{"formula": "low-cristobalite SiO2(101) (single-silanol coverage: 4.9 nm⁻²)", "case": "band of the Si-O stretch of OH bonded to Si (mixed with the motion of the slab's own bonds; bend of OH bonded to Si; 2 modes per cell) at the reacting site before the step O-SiMe3* + InMe3 → O-InMe2* + SiMe4 (earlier: SiMe3(NMe2) binds at O-H and loses NMe2 as HNMe2), supercell cross-section 1.6 nm²", "xc": "r2SCAN+rVV10", "remark": "such values missed their lab check in r2SCAN+rVV10", "lowest harmonic frequency in the band [1/cm]": 952, "position of the band's highest-lying mode in the harmonic approximation [1/cm]": 979}
{"formula": "4H-SiC(0001) passivated with one OH group per surface silicon", "case": "band of the umbrella of CH3 bonded to N (mixed with the antisymmetric deformation of CH3 bonded to N; 6 modes per cell) at the reacting site after the step O-H* + Hf(NMe2)4 → O-Hf(NMe2)3* + HNMe2, supercell cross-section 1.0 nm²", "xc": "r2SCAN+rVV10", "remark": "an idealized termination; the product may have lower forms", "lowest harmonic frequency in the band [1/cm]": 1415, "position of the band's highest-lying mode in the harmonic approximation [1/cm]": 1455}
{"formula": "bare Ru(0001)", "case": "band of the wag of H bonded to Ru and Si (2 modes per cell) at the reacting site before the step SiH2Cl* → SiH2* + Cl* (earlier: SiH2Cl2 dissociates at its bond to Cl), 1.0 nm² cell", "xc": "r2SCAN+rVV10", "remark": "such values missed their lab check in r2SCAN+rVV10; two H had left the Si atom beforehand, which the equation doesn't show", "lowest harmonic frequency in the band [1/cm]": 376, "position of the band's highest-lying mode in the harmonic approximation [1/cm]": 404}
{"formula": "bare Ir(111) surface", "case": "band of the bend of CH bonded to two C, Ir and Ru (the 3rd highest in wavenumber of 3 such; 2 modes per cell) at the reacting site after the step Ru(EtCp)2 → C14H17Ru* + H* (Ru(EtCp)2 dissociates at a C-H bond of an ethyl's CH3), supercell cross-section 1.0 nm²", "xc": "r2SCAN+rVV10", "remark": "such values missed their lab check in r2SCAN+rVV10; the product may have lower forms", "lowest harmonic frequency in the band [1/cm]": 487, "position of the band's highest-lying mode in the harmonic approximation [1/cm]": 506}
{"formula": "H-terminated Si(100)-(2×1) (one H per dimer atom)", "case": "band of the bend of SiH bonded to three Si (6 modes per cell) at the reacting site after the step Si-H* + Hf(OMe)4 → Si-Hf(OMe)3* + MeOH, supercell cross-section 1.2 nm²", "xc": "r2SCAN+rVV10", "remark": "the product may have lower forms", "lowest harmonic frequency in the band [1/cm]": 610, "position of the band's highest-lying mode in the harmonic approximation [1/cm]": 637}
{"formula": "amorphous InGaZnO4 with 6.9 OH per nm²", "case": "band of the umbrella of CH3 bonded to C (mixed with the wag of CH2 bonded to C and N; 2 modes per cell) at the reacting site before the step O-SiH2(NEt2)* + H2O → O-SiH2(OH)* + HNEt2 (earlier: SiH2(NEt2)2 binds at O-H and loses NEt2 as HNEt2), 1.2 nm² cell", "xc": "r2SCAN+rVV10", "remark": "such values missed their lab check in r2SCAN+rVV10; one small patch, and a learned potential made the glass", "lowest harmonic frequency in the band [1/cm]": 1384, "position of the band's highest-lying mode in the harmonic approximation [1/cm]": 1391}
{"formula": "(0001)-oriented α-Al2O3 with a hydroxylated surface (15.3 bridging OH sites/nm²)", "case": "band of the O-H stretch of weakly hydrogen-bonded OH bonded to two Al (2 modes per cell) at the reacting site after the step O-H* + HfCl4 → O-HfCl3* + HCl, supercell cross-section 1.4 nm²", "xc": "r2SCAN+rVV10", "remark": "such values missed their lab check in r2SCAN+rVV10; the product may have lower forms", "lowest harmonic frequency in the band [1/cm]": 3728, "position of the band's highest-lying mode in the harmonic approximation [1/cm]": 3738}
{"formula": "β-Si3N4(0001) with 6.0 NH2 and 6.0 NH per nm²", "case": "band of the bend of CH bonded to two C and Hf (mixed with the C-C stretch of CH bonded to two C and Hf; the 2nd highest in wavenumber of 5 such; 3 modes per cell) at the reacting site after the step N-H* + Hf(MeCp)2Me(OMe) → N-Hf(MeCp)2(OMe)* + CH4, 1.5 nm² cell", "xc": "r2SCAN+rVV10", "remark": "such values missed their lab check in r2SCAN+rVV10; the product may have lower forms", "lowest harmonic frequency in the band [1/cm]": 1252, "position of the band's highest-lying mode in the harmonic approximation [1/cm]": 1272}
{"formula": "hydroxylated (0001) surface of hexagonal La2O3 with 10.0 OH groups per square nanometer", "case": "band of the antisymmetric deformation of CH3 bonded to Si (6 modes per cell) at the reacting site after the step O-H* + SiMe3(NMe2) → O-SiMe3* + HNMe2, supercell cross-section 1.2 nm²", "xc": "r2SCAN+rVV10", "remark": "such values missed their lab check in r2SCAN+rVV10; one of several forms of this termination; the product may have lower forms", "lowest harmonic frequency in the band [1/cm]": 1430, "position of the band's highest-lying mode in the harmonic approximation [1/cm]": 1456}